Computed values

Within DFT-r2SCAN, Sr2RuFeO6 (space group C2/m) (-1% uniaxial strain along [100]) (remark: doubtful: two programs disagree under PBEsol) is found to have a maximum site-projected spin moment of 3.984 μ_B and a ΔE vs. the undeformed cell of 0.935 meV atom⁻¹.